Simulation summary

Calculations on Mn2Fe2NiPd2 in I4mm with PBEsol+DMFT yield a largest lasting moment of a d shell in the paramagnet of 3.423 μB and a largest instantaneous moment of a d shell of 3.614 μB.
With rMS-RPBEl, we obtain for tetragonal O1 S1 Zn2(110) in I-42d (7.0 Å thick film) (remark: doubtful: it includes the strain energy of another functional's geometry) a surface energy of 0.45 J/m².
Calculations on a neutral Ag self-interstitial in tetragonal Ag1 Al1 Ga2 La1 in I-4m2 (25 atoms/cell) with GGA-PBEsol yield a density of states within about 0.4 eV of the Fermi level of 0.271 states/eV per atom.
Calculations on ScNiAlO4 in Imma with PBEsol+SOC (remark: not the ground state) yield a largest spin moment on one atom of 1.522 μB and a largest orbital moment on one atom, in size of 0.140 μB.
Calculations on tetragonal Mg1 Zr1(001) in P4/nmm (9.5 Å thick film) with r²SCAN yield a surface energy of 0.94 J/m².
Calculations on rhombohedral Mo4 Nb1 Ru2 Ti1 in R-3m with r²SCAN yield a lattice constant a of 4.430 Å, a lattice constant c of 21.66 Å, a density of 9.832 g/cm³, a mean distance to the nearest neighbour of 2.675 Å and a shortest distance between two atoms of 2.643 Å.
With LDA, we obtain for an Y atom occupying a Pb lattice site in orthorhombic plumbic oxide (PbO2) in Pnma (on 1 of 8 sublattice sites) (remark: doubtful: it includes the strain energy of another functional's geometry) a substitution energy of -5.76 eV.
Calculations on a Cd atom occupying a Pt lattice site in pyrite-type platinum dinitride (on 1 of 16 sublattice sites) with PET-MAD-S 1.6 (machine-learned potential) yield a substitution energy of 1.75 eV.